When ThSe2 (space group Pnma) is calculated with r2SCAN+rVV10, the magnetic moment is 0.00 μB/atom.
We ran r2SCAN+rVV10 on GaMoNbO7 (space group Cc, no. 9) and found that its magnetic moment is 0.00 μB/atom.
We ran r2SCAN+rVV10 on Cu2HgO4 (space group P-1, no. 2) and found that its magnetic moment is 0.00 μB/atom.
We ran r2SCAN+rVV10 on WO3(N2O4) (space group P-1) and found that its magnetic moment is 0.00 μB/atom.
We ran DFT-r2SCAN on B20Ga3Ti13 (space group P-6m2, no. 187) and found that its magnetic moment is 0.00 μB/atom.
We ran r2SCAN+rVV10 on Bi2Fe3O7 (space group P2_1, no. 4) and found that its magnetic moment is 0.00 μB/atom.
When MgMnScO4 (space group P212121) is calculated with r2SCAN+U (remark: the magnetic order is undecided), the magnetic moment is 0.57 μB/atom.
We ran DFT-r2SCAN on As3Ba2Fe2PZn2 (space group P4mm, no. 99) and found that its magnetic moment is 0.00 μB/atom.
We ran DFT-PBEsol on Co3Al2 (space group I4/mmm) (remark: the magnetic order is undecided) and found that its magnetic moment is 0.52 μB/atom.
When CuLiN4Ni2Sr4 (space group Fmmm, no. 69) is calculated with DFT-r2SCAN, the magnetic moment is 0.00 μB/atom.
When La2O12Re4Sr (space group R3, no. 146) is calculated with DFT-HSE06 (remark: the magnetic order is undecided), the magnetic moment is 0.00 μB/atom.
When GeSnZr (space group Cmcm, no. 63) is calculated with DFT-r2SCAN, the magnetic moment is 0.00 μB/atom.
We ran DFT-r2SCAN on Sc3NbN4 (space group P2/c) and found that its magnetic moment is 0.00 μB/atom.
We ran r2SCAN+U on NiO6SiY2 (space group C2/m, no. 12) and found that its magnetic moment is 0.00 μB/atom.
When Co5Cu4MgO10 (space group Pm, no. 6) is calculated with r2SCAN+U, the magnetic moment is 0.00 μB/atom.
When Co2RuIr (space group I-4m2) is calculated with DFT-r2SCAN, the magnetic moment is 1.02 μB/atom.
When CuAuSe (space group Pnma) is calculated with DFT-r2SCAN, the magnetic moment is 0.00 μB/atom.
When In14Mg4Sb17 (space group Imm2, no. 44) is calculated with r2SCAN+rVV10, the magnetic moment is 0.00 μB/atom.
We ran r2SCAN+rVV10 on Ag2ZnSb (space group C2/m) and found that its magnetic moment is 0.00 μB/atom.
We ran r2SCAN+rVV10 on PdSb3V3 (space group C2/c, no. 15) and found that its magnetic moment is 0.14 μB/atom.
We ran r2SCAN+D4 on As4GeTe7 (space group P-3m1, no. 164) and found that its magnetic moment is 0.00 μB/atom.
When InHfSbS5 (space group P3m1) is calculated with r2SCAN+rVV10, the magnetic moment is 0.00 μB/atom.
When Cu2SiO4 (space group P42/mcm) is calculated with r2SCAN+U, the magnetic moment is 0.00 μB/atom.
When TiMn2Rh (space group P4mm) is calculated with DFT-r2SCAN (remark: the magnetic order is undecided), the magnetic moment is 0.00 μB/atom.
When CaH6Pt (space group P6_3mc, no. 186) is calculated with DFT-r2SCAN, the magnetic moment is 0.00 μB/atom.
When Li7Mn20O40 (space group Cm, no. 8) is calculated with r2SCAN+U (remark: the magnetic order is undecided), the magnetic moment is 1.00 μB/atom.
We ran r2SCAN+rVV10 on ScCrTaO7 (space group P1) and found that its magnetic moment is 0.00 μB/atom.
We ran r2SCAN+rVV10 on CoGa2PtTe6 (space group R3, no. 146) (remark: the magnetic order is undecided) and found that its magnetic moment is 0.01 μB/atom.
When InO5SiTb (space group Imma, no. 74) is calculated with DFT-r2SCAN (remark: 4f moments left out), the magnetic moment is 0.00 μB/atom.
We ran r2SCAN+rVV10 on YSn2TaN4 (space group C2/m) and found that its magnetic moment is 0.00 μB/atom.
When MoTe (space group R-3m) is calculated with r2SCAN+rVV10, the magnetic moment is 0.00 μB/atom.
We ran r2SCAN+rVV10 on GaNbWS5 (space group P1) and found that its magnetic moment is 0.00 μB/atom.